We ran harmonic transition-state theory on rev-vdW-DF2 on the reaction Rh(cod)(Cp)* + H* → Rh(cod)* + CpH* on Rh(211) (cod: 1,5-cyclooctadiene) (remark: this method missed its lab check on barriers; an adsorbate's ring lies on the surface, and has nearly left its metal; the saddle is only one stage's, and another may be higher; a lower path, on which other bonds change too, may exist; DFT didn't follow the whole path) and found that its log10 k_fwd (s⁻¹ per site, unit coverages) at 200 °C is 2.0, its log10 k_fwd (s⁻¹ per site, unit coverages) at 300 °C is 4.0 and its log10 k_fwd (s⁻¹ per site, unit coverages) at 400 °C is 5.3.
When the reaction H2* → 2 H* on Ir(111) precovered with 7.8 NH per nm² (1.03 nm² cell) is calculated with harmonic transition-state theory on optB88-vdW//rev-vdW-DF2 (remark: the same calculation in rev-vdW-DF2 missed its lab check on clean surfaces' barriers; the layer rearranges into a lower form than its reference; the layer has a lower arrangement that the search missed; the barrier may be too high, as the path starts above the reactants' lowest state; counts from the reactant's rearranged layer; the top may be too high, as its layer is in a higher form than the reactant's; the saddle is mainly another motion than the bond's breaking), the log10(k_f/s⁻¹) at 200 °C is 5.5, the log10(k_f/s⁻¹) at 300 °C is 6.8 and the log10(k_f/s⁻¹) at 400 °C is 7.6.
We ran harmonic transition-state theory on RPBE//rev-vdW-DF2 on the reaction Ti(N(CH3)2)3(Cp)* → Ti(N(CH3)2)2(Cp)* + N(CH3)2* on Si-terminated C54-TiSi2(111) precovered with 2.8 (Cp) per nm² (slab cell with a surface area of 1.82 nm²) (remark: may be too fast, as any rise to the separated fragments isn't counted; the reactant is unbound in this method, so this means little) and found that its log10(k_f/s⁻¹) at 200 °C is -11.7, its log10(k_f/s⁻¹) at 300 °C is -7.6 and its log10(k_f/s⁻¹) at 400 °C is -4.8.
We ran harmonic transition-state theory on RPBE//rev-vdW-DF2 on the reaction cyclo[CH(SiI2)CHCHCHCH]* → (Cp)* + SiI2* on Si-terminated Mo5Si3(110) and found that its log10(k_f/s⁻¹) at 200 °C is 4.2, its log10(k_f/s⁻¹) at 300 °C is 5.8, its log10(k_f/s⁻¹) at 400 °C is 7.0 and its base-10 logarithm of the per-site reverse rate constant in s⁻¹ at 300 °C and unit coverages is 6.5.